reaction Si3H8* → SiH3SiHSiH3* + H* on Si-terminated MnP-type RhSi(011) (axes b < a < c) precovered with 4.4 CH2CHCH2 per nm², 1.58 nm² cell
functional: optB88-vdW//rev-vdW-DF2
remark: not checked against measurements; the layer rearranges into a higher form than its reference, and a lower one may exist; a pose with a barely broken bond is lower; an adsorbed state may be short-lived
reaction energy at infinite separation of the adsorbed species: 0.28 eV